Computed values

Within PBEsol, the cation-first Al3GaAs4/GaAs interface with GaAs under +0% strain is found to have a barrier strain magnitude of 0.198 %. Within PBEsol, AlIn3PAs3 on AlGaAsSb at +1.2% strain, cation first is found to have a barrier strain magnitude of 0.675 %. Within PBEsol, the cation-first Ga2In2AsSb3/InAs interface with InAs under +0.25% strain is found to have a barrier strain magnitude of 1.66 %. Within PBEsol, AlIn3As4 on +0%-strained AlGa3Sb4 (anion first) is found to have a barrier strain magnitude of 2.33 %. Within PBEsol, the cation-first GaInAsSb/GaIn3As4 interface with GaIn3As4 under +0% strain is found to have a barrier strain magnitude of 1.87 %. Within PBEsol, MgZnSe2 on GaAs at +0% strain, anion first is found to have a barrier strain magnitude of 2.16 %. AlP with its cation plane in contact with +0% strained silicon was studied in PBEsol, where its barrier strain magnitude equals 0.658 %. Within PBEsol, the cation-first MgZn3Se4/Ga3InAs4 interface with Ga3InAs4 under +0.9% strain is found to have a barrier strain magnitude of 1.92 %.